{"compound": "(100) surface of molybdenum, initially bare, with 5.1 sulfur atoms added per square nanometer", "system": "recoil ejection of S from the surface, kick along the outward normal to the S atom, which has 5 S-Mo bonds to the surface and is outermost, 0.79 nm² cell at 0 K", "method": "r²SCAN+rVV10 on r²SCAN geometries", "remark": "the same calculation in r2SCAN missed its lab check on differences between elements' cohesive energies", "frozen-atom removal energy (to take neutral S far away with every atom frozen) [eV]": 7.13}
{"compound": "reconstructed OH-terminated amorphous InGaZnO4 surface after OH-to-Cl exchange at 3.4 nm⁻²", "system": "recoil ejection of Zn from the surface, kick along the outward normal to the Zn atom, which has 3 Zn-O and 1 Zn-Cl bonds to the surface and lies 1.79 Å below the highest atom, 1.16 nm² cell at 0 K", "method": "r²SCAN+rVV10 on r²SCAN geometries", "remark": "not checked against measurements; a learned potential made the glass", "frozen-atom removal energy (to take neutral Zn far away with every atom frozen) [eV]": 7.89}
{"compound": "bare bixbyite In2O3(111)", "system": "recoil ejection of In from the surface, kick along the outward normal to the In atom, which has 5 In-O bonds to the surface and lies 0.87 Å below the highest atom, 1.78 nm² cell at 0 K", "method": "RPBE on r²SCAN geometries", "remark": "not checked against measurements", "frozen-atom removal energy (to take neutral In far away with every atom frozen) [eV]": 10.14}
{"compound": "fluorinated rutile GeO2(110), with 5.6 terminal F and 5.6 bridging F per nm²", "system": "recoil ejection of Ge from the surface, kick along the outward normal to the Ge atom, which has 4 Ge-O and 2 Ge-F bonds to the surface and lies 1.96 Å below the highest atom, 1.07 nm² cell at 0 K", "method": "HSE06 on r²SCAN geometries", "remark": "not checked against measurements", "frozen-atom removal energy (to take neutral Ge far away with every atom frozen) [eV]": 16.46}